DFT results

We ran r2SCAN+rVV10 on monoclinic Au2AgI3 in C2/m, #12 and found that its elastic shear modulus is 7 GPa and its modulus of elasticity is 19 GPa.
We ran r2SCAN meta-GGA on monoclinic FeCrO4H2 in P2_1/c, #14 and found that its elastic shear modulus is 111 GPa and its modulus of elasticity is 276 GPa.
When rhombohedral ScLiCs2Cl6 in R-3m, #166 is calculated with r2SCAN+rVV10, the elastic shear modulus is 14 GPa and the modulus of elasticity is 36 GPa.
When β-silver telluride in P2_1/c, #14 is calculated with r2SCAN+rVV10, the elastic shear modulus is 13 GPa and the modulus of elasticity is 36 GPa.